Simulation summary

PBE0-D3(BJ)/SMD//B3LYP-D4 with no outer waters and a literature proton hydration energy gives [Fe(NH2OH)(H2O)5]³⁺(aq) ⇌ [Fe(NH2O)(H2O)5]²⁺(aq) + H⁺(aq) (ligand, in any protonation state: hydroxylamine) (remark: the same calculation in ωB97M-V/SMD missed its lab check; the method's mean absolute error on like measurements is 4.1 log units; a ligand is largely a radical, so the oxidation state is only formal) a pK_a at 25 °C of -8.1.

HSE06 band edges on the r2SCAN+rVV10 line-up predicts that t-KNbO3(001) (space group P4mm) between TiC(001) electrodes in short circuit (16 cation planes thick, ending in NbO2 below and KO above, rock-salt TiC strained to fit the film, abrupt single-domain model, polarized away from the top interface) (remark: this method missed its lab check; the electrode is strained by up to 8.1%; sensitive to the k-mesh; carriers spilled into the film in r2SCAN+rVV10, so barriers and fields reflect a pinned band edge, not the interface) has an electron injection barrier at the electrode from which the polarization points away of 0.42 eV, an electron barrier height for polarization directed toward the interface of -0.26 eV, a φBp at the interface where P points from the electrode into the film of 2.48 eV and a depth of the valence-band maximum below the electrode Fermi level (P toward the interface) of 3.16 eV.

rev-vdW-DF2 predicts that the reaction BH2OC(CH3)(CHC(CH3)(O))* → BHOC(CH3)(CHC(CH3)(O))* + H* on Ru(0001) (remark: this method missed its lab check) has an activation energy (Ea) relative to the adsorbed reactant state of 0.04 eV and an Ea,app (from the gas-phase reactant) of -2.68 eV.

B2GP-PLYP-D3(BJ)//ωB97X-D3(BJ) gives the gas-phase dissociative ionization e⁻ + TeH(NEtMe) → Te(NEtMe)⁺ + H + 2 e⁻ (remark: not checked against measurements; a ground state's spin is unsure) a thermodynamic threshold energy at 0 K of 9.71 eV.

r2SCAN gives O vacancy (V_O) in an MIM stack of amorphous ZrO2 with Pt(111) electrodes (distance to the outermost electrode plane 7.7 Å, interface 1, in am-ZrO2, coordination 4 Zr, sheet density 9.9×10¹³ cm⁻²) (remark: one site in one model; the defect moves or rebonds away from this site; includes another atom's leaving its site; includes a wider rearrangement of the stack; a lone defect's would differ; not checked against measurements) an E_f(EF,electrode) relative to molecular O2 of 2.40 eV, an O scavenging energy, site to electrode interstitial (negative if favorable) of 3.31 eV and an energy change on moving this site's O atom to the closer interface (negative if energetically favorable) of 0.88 eV.

rev-vdW-DF2 gives HCl* → Cl* + H* on Si-terminated tetragonal WSi2(112) (remark: not checked against measurements) a reaction energy with each species adsorbed separately of -1.84 eV.

PBEsol on r2SCAN geometries predicts that interstitial H (2.3 Å into the amorphous SiO2 from the electrode's outer plane; nearest its centre are H at 0.0 Å, O at 1.0 Å and O at 1.9 Å) in a stack of amorphous HfO2 and amorphous SiO2 between TiN(001) electrodes with 1.7 more O per nm² (remark: atoms' shifts narrowly missed their lab check; one small model of the interface) has an initial-state O 1s BE with the defect minus that without it, for one atom 2.7 Å from the defect center of 0.09 eV, an initial-state Si 2p BE with the defect minus that without it, for one atom 2.8 Å from the defect center of 0.08 eV, an initial-state N 1s BE with the defect minus that without it, for one atom 3.0 Å from the defect center of 0.06 eV, an initial-state Ti 2p BE with the defect minus that without it, for one atom 3.0 Å from the defect center of -0.02 eV, an initial-state O 1s BE with the defect minus that without it, for one atom 3.1 Å from the defect center of 0.05 eV and an initial-state O 1s BE with the defect minus that without it, for one atom 3.2 Å from the defect center of 0.30 eV.

r2SCAN gives Zr migration by the interstitial mechanism in monoclinic HfO2 (space group P21/c) (path: the lowest for long-range travel along one line, charge +2) (remark: not checked against measurements) an E_mig of 2.37 eV.